[PBEsol on HSE06 geometries] α-Al₂O₃, Fe dopant on an Al site, charge -1, spin 2, about C1 symmetry, nucleus: Al with 6 O at 1.86 to 1.98 Å, 3.43 Å from the atom with the most spin (remark: the isotropic part lacks core polarization): ²⁷Al isotropic hyperfine coupling constant = 2.72 MHz, ²⁷Al dipolar hyperfine coupling b (A_∥ = a_iso + 2b) = 0.63 MHz
[r2SCAN-D4/SMD//B3LYP-D4] the aqueous cleavage of the Si-N bond of Si(NH2)(OH)2-NH2 (a cluster model of silicon nitride) by HF2⁻, 3 further explicit waters, etchant at 1 mol/L, an alternative to the lowest path found, associative path (remark: this method missed its lab check; ωB97M-V's Si-N barriers are far below those from measured etch rates): Gibbs energy of activation at 25 °C taken as the largest increase from the reactants or any preceding minimum = 43.3 kJ/mol
[rev-vdW-DF2] substitutional W at the Ti site 1.3 Å below the Al-terminated Al₃Ti(110) surface: height of the tungsten atom over the uppermost atoms of the pristine surface = -1.35 Å, off-site displacement of W = 0.10 Å, W–Al nearest-neighbour distance = 2.64 Å, Bader charge on W = -2.37 e, maximal displacement magnitude among host atoms = 0.08 Å
[r²SCAN] amorphous multicomponent oxide with In, Ga and Zn cations in a mole ratio of 1:4:1, O atom (bonded to 1 In, 1 Ga and 1 Zn; 3.61 Å from the defect) at interstitial H (charge +1; as a hydroxyl; nearest metals In at 2.5 Å, In at 2.7 Å, Ga at 3.0 Å, In at 3.2 Å and In at 3.3 Å) (remark: such values missed their lab check; a learned potential made the glass): oxygen-17 quadrupolar coupling C_Q = 4.49 MHz, EFG tensor asymmetry = 0.49
[B2GP-PLYP-D3(BJ)//ωB97X-D3(BJ)] formation of the AsBr⁺/H⁻ ion pair in electron collisions with free AsHBr molecules (remark: not checked against measurements): 0 K thermochemical threshold energy = 10.85 eV
[r2SCAN+rVV10] HF adsorbed on bare TaC(100), coverage 0.78 per nm², intact (remark: at best metastable, as a reacted form is lower in r2SCAN+rVV10): E_def(surface) = 0.04 eV, adsorbate distortion energy = 0.08 eV, adsorbate-surface interaction energy relative to the deformed fragments = -0.66 eV, E_ads,nl (nonlocal dispersion part of the adsorption energy) = -0.10 eV, change in zero-point vibrational energy on adsorption = 0.04 eV, maximum harmonic frequency of the adsorbate = 2999 cm-1
[LAK] MIM capacitor stack with an amorphous Al₂O₃ dielectric, TiN(001) electrodes and 5.2 added O atoms per nm² (remark: one small model of the interface): ΔN_Bader/A of the electrode (positive for electrons gained) = -5.27 per nm²
[transition-state theory on optB88-vdW//r2SCAN+rVV10] amorphous SiO₂ with 4.1×10¹⁴ OH/cm², reaction O-H* + Hf(MeCp)2Me2 → O-Hf(MeCp)2Me* + CH4 (Hf(MeCp)2Me2 = dimethylbis(methylcyclopentadienyl)hafnium) at a full inhibitor layer of acetic acid (bound by AcOH + OH* → C2H3O2* + H2O; 3.4 per nm²), less one molecule per cell,, 1.45 nm² cell, gas at 10 Pa (remark: not checked against measurements; one patch of a glass that a learned potential made; the separated products may be too high; the slab has a lower form; with estimated vibrations): Arrhenius desorption energy E_des of the gaseous product, T = 250 °C = 0.20 eV, log10 of the desorption rate constant of the gaseous product in s⁻¹ at 250 °C = 11.0
[GGA-PBEsol] rock-salt LuS in Fm-3m (remark: not checked against measurements): ρ₀λ figure of merit in the constant-mean-free-path approximation = 9.10 ×10⁻¹⁶ Ω m²
[one-shot HSE06 on r2SCAN+rVV10 orbitals and geometries] slab model of the orthorhombic Pbcn ZrO₂ (111) surface (free-standing, 5 cation layers), indexed on a 5.0 × 5.6 × 5.2 Å cell, with 2 × (O replaced by NH) on each face per 48 Å² cell (remark: not checked against measurements): relative energy of the parent bulk polymorph, referenced to bulk monoclinic P21/c = 108.6 meV per cation
[ωB97M-V/C-PCM//B3LYP-D4] aqueous reaction with reactants CH₃C(O)OOH and Ge(OH)(GeH₃)₂(SiH₃) and products CH₃COOH and Ge(OH)(GeH₃)₂(OSiH₃), undissociated molecules at 1 mol/L in pure water, no explicit solvent (remark: checked against only a few measurements): ΔG at 25 °C = -443.4 kJ/mol
[transition-state theory on r2SCAN+rVV10] pristine Co(0001), MoO2Br2 adsorbed, 0.84 nm² cell, gas at 10 Pa (remark: the adsorbed molecule has a nearly broken bond): log10 of the equilibrium fractional coverage by the intact molecule at 250 °C, ignoring reactions = 0.0